When F substituting for N (FN) in wurtzite gallium nitride (charge +1, spin 1/2, about Cs symmetry, nucleus: Ga with 3 N at 1.95 Å, with the most spin) is calculated with DD-PBE0 on HSE06 geometries (remark: this charge is never the stable one; the isotropic part lacks core polarization), the isotropic ⁶⁹Ga hyperfine coupling a is 1725 MHz and the axial ⁶⁹Ga hyperfine coupling b (A∥ = a + 2b) is 82.3 MHz.